DFT results

- monoclinic HfO2 [P21/c], O self-interstitial (O(i)), M_tot = 0 μ_B at q = +2, M_tot = 1 μ_B at q = +1: HSE06 hybrid DFT (remark: a lower electronic state was found; the carrier changes its orbital on the way; the host also self-traps holes; such barriers missed their lab check, and real ones can be far lower) classical capture barrier from the configuration-coordinate curves (hole capture at charge +1) 0.21 eV
- Mg3Co2Ga7 [C2/c], r2SCAN structure, axes a < c < b: LAK mean Fermi velocity 4.37 ×10⁵ m/s
- the Si adatom on Si-terminated MnP-type NiSi(011), ideal cut, lowest-energy termination: DFT (PBEsol) (remark: not checked against measurements) effective formation energy (against the bulk, stoichiometric crystal at 300 °C) 0.15 eV
- free-standing (-111) slab of monoclinic (P21/c) ZrO2 with 5 cation layers, clean film held at +1.5% biaxial lattice strain: r2SCAN+rVV10 (remark: not checked against measurements) surface energy (mean of both faces, relative to the equally strained crystal) 1.4 J/m², energy relative to the bulk monoclinic (P21/c) phase without strain 421.0 meV per cation, energy of the equally strained crystal that it was cut from relative to the bulk monoclinic (P21/c) phase without strain 18.4 meV per cation, magnitude of the difference between its faces' vacuum levels 0.00 eV